Calculated properties

Formula  Space group  Theory  Formation energy [eV per atom]
Ca2Co2Mg  Immm, No. 71  DFT (PBEsol)  0.18
Al8As3P4Sb  P3m1, No. 156  PET-MAD-S 1.6+D3(BJ) (machine-learned potential)  -0.57